DFT results

clean (100) surface of TiN, reaction InCp → C5H4In* + H* (by C-H scission, on the surface's metal atoms; InCp = (cyclopentadienyl)indium), 1.16 nm² supercell; RPBE//r²SCAN+rVV10 (remark: not checked against measurements; its electronic state is in doubt); reaction energy (from the separated reactants to the adsorbed products) 1.30 eV